Computed values

When ZnGa2S4 (space group I-42m) is calculated with PBE+D3(BJ), the enthalpy of formation is -0.8 eV atom⁻¹.

We ran PBE+D3 on Ga₄AlAs₅ (space group R3m, no. 160) and found that its enthalpy of formation is -0.4 eV atom⁻¹.

When Ba2ScTaO6 (space group P4/mmm) is calculated with revTPSS (remark: doubtful: it includes the strain energy of another functional's geometry), the enthalpy of formation is -3.2 eV atom⁻¹.

We ran PBE+D3(BJ) on In₂PAs (space group P4̄m2, no. 115) and found that its enthalpy of formation is -0.2 eV atom⁻¹.

We ran PBE on Nb₂BAs (space group P6₃/mmc, no. 194) (remark: doubtful: it includes the strain energy of another functional's geometry) and found that its enthalpy of formation is -0.7 eV atom⁻¹.

We ran PET-OMAD-S (machine-learned potential) on WVB2 (space group Pmm2) (remark: doubtful: it relaxed to a cell whose proportions differ from the given one's by over 8%) and found that its enthalpy of formation is -0.2 eV atom⁻¹.

When Mo₂TiReTe₈ (space group Pmm2, no. 25) is calculated with r2SCAN (remark: doubtful: it includes the strain energy of another functional's geometry), the enthalpy of formation is -0.3 eV atom⁻¹.

When CuCo (space group P6̄m2, no. 187) is calculated with r2SCAN (remark: doubtful: it includes the strain energy of another functional's geometry), the enthalpy of formation is 0.1 eV atom⁻¹.

When Zr₂SnGeO₈ (space group P4̄m2, no. 115) is calculated with PBEsol, the enthalpy of formation is -2.5 eV atom⁻¹.

We ran PET-MAD-S 1.6 (machine-learned potential) on NaCs₂Cl₃ (space group P3̄m1, no. 164) and found that its enthalpy of formation is -2.1 eV atom⁻¹.

When Au₄NCl (space group I4̄m2, no. 119) is calculated with PET-MAD-S 1.6 (machine-learned potential), the enthalpy of formation is 0.5 eV atom⁻¹.

When Pb₂Ba₃O₇ (space group I4/mmm, no. 139) is calculated with LAK (remark: doubtful: it includes the strain energy of another functional's geometry), the enthalpy of formation is -2.1 eV atom⁻¹.

When Mo₂NbTa₂C₅ (space group I4/mmm, no. 139) is calculated with r2SCAN (remark: doubtful: it includes the strain energy of another functional's geometry), the enthalpy of formation is -0.4 eV atom⁻¹.

When AlRuCo₂ (space group Fm3̄m, no. 225) is calculated with LAK (remark: doubtful: it includes the strain energy of another functional's geometry), the enthalpy of formation is -0.3 eV atom⁻¹.

We ran AM05 on GaAlNAs (space group Cm, no. 8) (Cm ordering, 56% unlike pairs) (remark: doubtful: it includes the strain energy of another functional's geometry) and found that its enthalpy of formation is -0.3 eV atom⁻¹.

When Janus SnSSe is calculated with r2SCAN (remark: doubtful: it includes the strain energy of another functional's geometry), the enthalpy of formation is -0.4 eV atom⁻¹.

We ran PET-OMAD-S (machine-learned potential) on Cd₂AsH (space group P4/mmm, no. 123) and found that its enthalpy of formation is 0.2 eV atom⁻¹.

We ran SevenNet-0 (machine-learned potential) on Fe6Co2PtNi3 (space group Pm) and found that its enthalpy of formation is -0.1 eV atom⁻¹.

When Pb2SnTiO6 (space group P4mm) is calculated with PBE, the enthalpy of formation is -1.8 eV atom⁻¹.

We ran PBE on SnBi2Se4 (space group I-4m2) and found that its enthalpy of formation is -0.3 eV atom⁻¹.

We ran LDA on Pt2HgCoO4 (space group P2/m) (remark: doubtful: it includes the strain energy of another functional's geometry) and found that its enthalpy of formation is -0.7 eV atom⁻¹.

When PtTiS₂Se₂ (space group C2/m, no. 12) is calculated with rVV10, the enthalpy of formation is -0.7 eV atom⁻¹.

When Ca₃SiSe (space group P3m1, no. 156) is calculated with LDA, the enthalpy of formation is -0.8 eV atom⁻¹.

We ran PBEsol+D3(BJ) on AsGaSe₂Te (space group R3m, no. 160) and found that its enthalpy of formation is -0.2 eV atom⁻¹.